First-principles data

Ti6Al3CN2 [C2/m]
functional: r2SCAN+D3(BJ)
mean density of states in a window of roughly ±0.4 eV centred on E_F: 0.441 states/eV per atom